First-principles data

Q: What does r2SCAN + transition-state theory give for O interstitial in amorphous In-Ga-Zn-O (In:Ga:Zn = 1:1:2) (averaged across sites) (remark: a learned potential made the glass; not checked against measurements; it may sooner change its charge at most sites; a lower hop is often missed)?
A: The log10 of the lowest-barrier hop's rate per second (charge 0, the O-O bond passes to another pair of O, at 100 °C) is -0.4, the log10 of the lowest-barrier hop's rate per second (charge 0, the O-O bond passes to another pair of O, at 250 °C) is 3.5 and the log10 of the lowest-barrier hop's rate per second (charge 0, the O-O bond passes to another pair of O, at 400 °C) is 5.7.

Task: estimate the r2SCAN result for B substituting for Ga at an a-type threading edge dislocation (TED) in GaN (#186) (Burgers vector 1/3⟨11-20⟩, line along [0001], glide plane (1-100), core structure: 5/7 ring, one defect per 10.4 Å of line).
Answer: distance from B to its nearest atom (at the core, charge 0) 1.40 Å, Löwdin charge of B (at the core, charge 0) 0.30 e, distance of its best site from the core's centre (charge 0) 1.6 Å and excess Voronoi volume of its best site in the clean core (charge 0) 12.8 %

Q: What does rev-vdW-DF2 give for MoO2(acac)2* → MoO(acac)2* + O* on Mo(321) with 7.8 H/nm² preadsorbed (1.67 nm² cell, acac: acetylacetonate) (remark: this method missed its lab check on clean surfaces' barriers; the barrier may be far too high, as the path may not begin at the reactant's lowest pose; no saddle was found on the path)?
A: The energy of the proposed path's top above the adsorbed reactant is 1.01 eV and the energy of the proposed path's top relative to the gas-phase reactant is -5.38 eV.

Q: What does r2SCAN+rVV10 give for a dangling bond of Si3≡Si• type near the Si(001)/HfO2 interface (0.7 Å into the Si from interface 2, the lower (001) face of Si against HfO2, total charge 0, reaction: Si-F + H2O → Si-OH + HF) (remark: one path at one site in one model; an end point may not be fully relaxed; the path dips below its start; the path dips below its end; not checked against measurements)?
A: The reaction energy (final less initial state) is 0.30 eV.